First-principles data

r²SCAN+rVV10 run on Ge2SiAs3 [C2/m] finished: rigidity modulus = 24 GPa, elastic modulus (E) = 58 GPa
Boltzmann equation in the hybrid HSE06, with Ge's mass set to 118.7 run on SnGeO4 [I41md], temperature: 300, mass of: Ge, mass: 118.7 finished: ⟨κl⟩ (300 K, BTE, HSE06, one element assigned a different mass) = 18.56 W m⁻¹ K⁻¹, largest principal value of the HSE06 BTE lattice thermal conductivity tensor at 300 K after mass substitution on one element = 27.14 W m⁻¹ K⁻¹, lowest directional κL at 300 K from the HSE06 phonon Boltzmann transport equation with one element's mass modified = 14.28 W m⁻¹ K⁻¹, HSE06 BTE anisotropy factor of κ_lat (max/min over directions) at T = 300 K with the mass of one atomic species changed = 1.90, average isotopically pure lattice thermal conductivity at 300 K (BTE, HSE06, atomic mass of one element changed) = 19.28 W m⁻¹ K⁻¹, average phonon linewidth-to-frequency ratio at 300 K from the HSE06 Boltzmann transport equation with the mass of one element altered = 1.22 %